DFT results

Calculations on Mg2In2Te5 [C2] (temperature: 300) with Boltzmann equation in r2SCAN+rVV10 yield a mean lattice thermal conductivity in r2SCAN with dispersion forces at 300 K of 2.61 W/(m K), a lattice thermal conductivity in its worst direction at 300 K by the Boltzmann equation in r2SCAN of 2.21 W/(m K), a ratio of the best direction's lattice thermal conductivity to the worst's at 300 K by the Boltzmann equation in r2SCAN of 1.50, a mean width of the phonons, as a share of their frequency, at 300 K by the Boltzmann equation in r2SCAN of 1.26 % and a share of the lattice thermal conductivity that is tunnelling between modes at 300 K by the Boltzmann equation in r2SCAN of 1.89 %.
With Boltzmann equation in r2SCAN+rVV10, we obtain for AgZn2InTe4 [I-4, #82] (temperature: 300) a mean lattice thermal conductivity in r2SCAN with dispersion forces at 300 K of 3.76 W/(m K), a lattice thermal conductivity in its worst direction at 300 K by the Boltzmann equation in r2SCAN of 3.50 W/(m K), a ratio of the best direction's lattice thermal conductivity to the worst's at 300 K by the Boltzmann equation in r2SCAN of 1.11, a mean width of the phonons, as a share of their frequency, at 300 K by the Boltzmann equation in r2SCAN of 1.72 % and a share of the lattice thermal conductivity that is tunnelling between modes at 300 K by the Boltzmann equation in r2SCAN of 2.29 %.
With Boltzmann equation in r2SCAN+rVV10, we obtain for ordered Ga0.5Al0.5N [Pna21, #33] (temperature: 300) a mean lattice thermal conductivity in r2SCAN with dispersion forces at 300 K of 113.27 W/(m K), a lattice thermal conductivity in its worst direction at 300 K by the Boltzmann equation in r2SCAN of 110.28 W/(m K), a ratio of the best direction's lattice thermal conductivity to the worst's at 300 K by the Boltzmann equation in r2SCAN of 1.04, a mean width of the phonons, as a share of their frequency, at 300 K by the Boltzmann equation in r2SCAN of 0.31 % and a share of the lattice thermal conductivity that is tunnelling between modes at 300 K by the Boltzmann equation in r2SCAN of 0.12 %.
With Boltzmann equation in r2SCAN+rVV10, we obtain for ordered Cd0.8Zn0.2Te [I-4, #82] (temperature: 300) a mean lattice thermal conductivity in r2SCAN with dispersion forces at 300 K of 4.06 W/(m K), a lattice thermal conductivity in its worst direction at 300 K by the Boltzmann equation in r2SCAN of 3.68 W/(m K), a ratio of the best direction's lattice thermal conductivity to the worst's at 300 K by the Boltzmann equation in r2SCAN of 1.16, a mean width of the phonons, as a share of their frequency, at 300 K by the Boltzmann equation in r2SCAN of 2.14 % and a share of the lattice thermal conductivity that is tunnelling between modes at 300 K by the Boltzmann equation in r2SCAN of 2.90 %.
Calculations on ScInTe3 [R3m, #160] (temperature: 300) with Boltzmann equation in r2SCAN+rVV10 yield a mean lattice thermal conductivity in r2SCAN with dispersion forces at 300 K of 4.18 W/(m K), a lattice thermal conductivity in its worst direction at 300 K by the Boltzmann equation in r2SCAN of 1.30 W/(m K), a ratio of the best direction's lattice thermal conductivity to the worst's at 300 K by the Boltzmann equation in r2SCAN of 4.33, a mean width of the phonons, as a share of their frequency, at 300 K by the Boltzmann equation in r2SCAN of 1.20 % and a share of the lattice thermal conductivity that is tunnelling between modes at 300 K by the Boltzmann equation in r2SCAN of 1.00 %.
Calculations on Sc2GeSe [I41/amd, #141] (temperature: 300) with Boltzmann equation in r2SCAN+rVV10 (remark: without scattering by electrons; metallic, and in good metals electrons carry most of the heat; the lattice part leaves out scattering by electrons, so may be too high) yield a mean lattice thermal conductivity in r2SCAN with dispersion forces at 300 K of 27.41 W/(m K), a lattice thermal conductivity in its worst direction at 300 K by the Boltzmann equation in r2SCAN of 20.82 W/(m K) and a ratio of the best direction's lattice thermal conductivity to the worst's at 300 K by the Boltzmann equation in r2SCAN of 1.47.
Calculations on InSbTe3 [P21/m] (temperature: 300) with Boltzmann equation in r2SCAN+rVV10 (remark: without scattering by electrons) yield a mean lattice thermal conductivity in r2SCAN with dispersion forces at 300 K of 1.2 W/(m K), a lattice thermal conductivity in its worst direction at 300 K by the Boltzmann equation in r2SCAN of 0.51 W/(m K) and a ratio of the best direction's lattice thermal conductivity to the worst's at 300 K by the Boltzmann equation in r2SCAN of 3.21.
With Boltzmann equation in r2SCAN+rVV10, we obtain for EuCd2I6 [P-31m] (temperature: 300) (remark: without scattering by spins) a mean lattice thermal conductivity in r2SCAN with dispersion forces at 300 K of 0.63 W/(m K), a lattice thermal conductivity in its worst direction at 300 K by the Boltzmann equation in r2SCAN of 0.33 W/(m K) and a ratio of the best direction's lattice thermal conductivity to the worst's at 300 K by the Boltzmann equation in r2SCAN of 2.39.